Simulation summary

Task: estimate the r2SCAN+rVV10 result for the reaction Zr-O + CH3OH → Zr-OCH3 + H-O of one molecule with one Zr-O bond in amorphous-phase ZrO2 (at one 2.18 Å bond picked for a low product, with the attacked Zr bonded to 6 O, and the leaving O to 4 Zr at angles of 100°, 103° and 106° to the bond, with the molecule beside it, before it reacts) (remark: a learned potential made the glass; other bonds change too).
Answer: Bader charge on Zr at the site of attack 2.64 e, Bader effective charge of the departing O atom -1.34 e, net atomic charge of the molecule's O from Bader analysis -1.26 e and Bader charge q(H) of the transferred atom 0.64 e

Q: What does r²SCAN give for cleavage on the (110) plane of ZrAl3 (I4/mmm) (D023 structure) (remark: this method missed its lab check; r2SCAN probably overstates the clean faces' magnetism; leaves out plastic flow and lattice trapping)?
A: The mode I critical stress intensity factor from the Griffith criterion, minimized over crack-front directions is 0.87 MPa m^0.5 and the Griffith fracture toughness K_Ic (max. over crack front orientations) is 0.88 MPa m^0.5.

Q: What does DD-PBE0 on HSE06 geometries give for a nearest-neighbor Al_{Hf}–Cu_{i} pair in baddeleyite-type hafnium(IV) oxide (charge -1, spin 1/2, about C1 symmetry, nucleus: Al with 5 O at 1.84 to 2.00 Å and 1 Cu at 2.53 Å, part of the defect, 2.53 Å from the atom with the most spin) (remark: this charge is never the stable one; the isotropic part lacks core polarization)?
A: The isotropic component of the aluminum-27 hyperfine interaction is -1.23 MHz and the ²⁷Al dipolar hyperfine coupling b (A∥ = a_iso + 2b) is 0.23 MHz.

Task: estimate the r²SCAN result for Mn substituting for Ti at the coincidence interface of C54 TiSi2(001) with Ti-terminated TiN(111) (substituting on the most open Ti site, one solute atom per 1.38 nm², matched at 7:19 surface cells, rotated by 4.2°, TiN strained by -3.1% and -3.6%, with a the shortest axis and c the longest) (remark: not checked against measurements; an idealized interface, with no sites tried inside the TiN; the host has moments that may be an artifact; the interface was relaxed in a higher electronic state).
Answer: segregation energy E_seg (zero: solute substituting in bulk TiSi2, negative: bound) -0.70 eV

Task: estimate the PBEsol + non-self-consistent spin-orbit coupling on rescaled r2SCAN geometries result for a free-standing 1.16 nm thick (111) film of tantalum(IV) carbide (Fm-3m, cubic) (9 atomic layers, Ta-terminated on both sides, T = 300 K, transport along [10-1]) (remark: not checked against measurements).
Answer: ballistic Landauer conductance per width 5.92 G₀/nm, ballistic Landauer conductance per cross-sectional area G/A 0.397 ×10¹⁵ S/m², ballistic conductance per area normalized to the bulk value 0.368 and σ/σ_bulk in the constant relaxation time approximation with τ = τ_bulk 0.143

Q: What does HISS give for a regular bond between Si and O near the interface of HfO2/SiO2 on Si0.75Ge0.25(001) under strain to Si (1.7 Å into the amorphous SiO2 from interface 1, the upper (001) face of Si0.75Ge0.25 against SiO2, total charge 0, reaction: among the atoms of Si-O + H2O, a step that breaks Hf-O and O-H and forms O-H and Si-O) (remark: one path at one site in one model; an end point may not be fully relaxed; not checked against measurements)?
A: The reaction energy, ΔE is 2.53 eV.

Task: estimate the r2SCAN+rVV10 on rev-vdW-DF2 geometries result for an ordered monolayer of the phosphonic acid C18H39O3P (R-PO(OH)2 → RPO3H* + ½ H2, R = octadecyl) on bare Ti(0001) (3.85 molecules per nm², 2 per cell) (remark: not checked against measurements; r2SCAN+rVV10's magnetism here may be an artefact).
Answer: work function of the bare surface 4.62 eV

Task: estimate the r2SCAN+rVV10 with HSE06 band edges result for the point defect Rh_{As} in monoclinic diarsenic triselenide (P21/c, monoclinic) (3-fold Se-coordinated 4e site, d_avg = 2.42 Å, growth conditions minimizing the formation energy, μ_Rh = -1.73 eV and μ_As = -0.34 eV with the elemental references set to zero) (remark: an unsure finite-size correction; not checked against measurements).
Answer: energy of formation for net charge -4 with the electron chemical potential at the VBM 8.70 eV

Task: estimate the r²SCAN result for the point defect Vac_{Zn} in sphalerite zinc monoselenide (spin magnetic moments of 0 and 1 μB in charge states 0 and -1, respectively, metastable in charge state -1) (remark: the spin is unsure; one charge would lose its carrier to a band; this method missed its lab check).
Answer: acceptor ionization energy (0/-1) -0.07 eV and (0/-1) level's depth below the conduction band minimum 1.94 eV

Task: estimate the PBEsol on r2SCAN geometries result for vacancy-assisted bismuth migration in TiAlN2 (I41/amd, tetragonal) (ordered compound, not a random alloy, X_N–V_N pair (X = migrating atom)) (remark: the same calculation in r2SCAN missed its lab check; diffusion in real samples may be far faster).
Answer: equilibrium-vacancy diffusion activation energy with the chemical potential set by N2 6.22 eV

Q: What does r²SCAN give for an O atom (bonded to 3 In; 3.83 Å from the defect) at interstitial H (charge -1; as H on metal; nearest metals In at 1.9 Å, In at 2.0 Å, In at 2.9 Å, In at 3.3 Å and In at 3.4 Å) in In2O3 with an amorphous structure (remark: not checked against measurements; a learned potential made the glass; the structure isn't a minimum in HSE06; usually not the lowest form at this charge; without the cell's charged background, about 0.2 eV higher per unit of positive charge; with the core hole its sign may differ)?
A: The initial-state contribution to the O 1s binding energy shift from the average over O atoms in the defect-free film is -0.64 eV and the O 1s binding energy shift in the initial-state approximation, relative to the same atom without the defect is -0.01 eV.

Q: What does LAK on r2SCAN geometries give for an O atom (bonded to 3 Ga; 2.73 Å from the defect) at an O vacancy (charge 0; the missing O was bonded to 3 Ga; nearest metals Ga at 1.5 Å, Ga at 1.5 Å, Ga at 3.4 Å, Ga at 3.7 Å and Ga at 3.7 Å) in amorphous oxide of In and Ga in the atomic ratio 1:5 (remark: such values missed their lab check; a learned potential made the glass; includes a lasting rearrangement of the glass)?
A: The ¹⁷O quadrupolar coupling constant C_Q is 5.62 MHz.

Q: What does r²SCAN give for a nearest-neighbor O_{i}–O_{i} pair in cubic yttrium sesquioxide (Ia-3, cubic) (defect charge 0, C1 point symmetry)?
A: The shortest O–O bond length at the defect is 1.469 Å, the O–O distance, 2nd shortest at the defect is 1.478 Å and the total spin magnetic moment is 0 Bohr magnetons.

Q: What does r²SCAN give for NiAl3 (Pnma) (cementite-type structure, axes c < a < b, in shear on (010) along [100], other stresses relaxed)?
A: The lowest zone-center optical phonon frequency at 21% shear strain (negative if imaginary) is 2.40 THz.

Task: estimate the rev-vdW-DF2//r2SCAN+rVV10 result for the reaction O-H* + Mn(EtCp)2 → O-Mn(EtCp)* + EtCpH (first ligand exchange) on hydroxyl-terminated α-Al2O3(0001), 15.3 bridging OH per nm² (1.37 nm² surface cell) (remark: r2SCAN+rVV10 missed its lab check on barriers; crowded by its periodic images).
Answer: activation barrier relative to the adsorbed state 0.91 eV, reverse barrier from the adsorbed products 1.13 eV and overall activation energy, largest rise from any state to a later one, with desorption included 0.91 eV

Q: What does HSE06 give for a C atom (bonded to 1 H at 1.09 Å, 1 C at 1.70 Å and 2 Si at 1.86 to 1.87 Å; 3.8 Å from the defect's centre; 0.1 Å into the amorphous SiO2 from the interface at the Si face (0001) of 4H-SiC) at an O vacancy (charge +2; 2.7 Å into the amorphous SiO2 from the interface at the Si face (0001) of 4H-SiC) in a stack of SiO2 on the polar faces of 4H-SiC (remark: one small model of the interface)?
A: The ground-state IAO charge of C is -0.63 e.